- diamond cubic Si (Fd-3m), interstitial F next to interstitial F, charge 0, C2h symmetry, local vibrational mode: the 2nd highest of 2 found about its light atoms, shared by the defect's F and F: PBEsol at r2SCAN's lattice (remark: further local modes may be missing) vibrational wavenumber in the harmonic approximation using a cell with 64 sites and a single k point 533 cm^-1
- OH-terminated α-cristobalite SiO₂(101) with 4.9 single Si-OH groups per nm², band of the O-H stretch of OH bonded to Hf and Si (one mode per cell) at the reacting site before the step Hf-O-H* + SiH3(NiPr2) → Hf-O-SiH3* + HNiPr2 (earlier: HfCl4 binds at O-H and loses Cl as HCl, then H2O replaces the grafted group's Cl with OH, releasing HCl (three times)), lateral cell size 1.6 nm²: r2SCAN+rVV10 (remark: such values missed their lab check in r2SCAN+rVV10) ω_harm 3693 cm^-1, anharmonic vibrational frequency in the Morse approximation 3501 cm^-1, harmonic frequency with H replaced by D 2688 cm^-1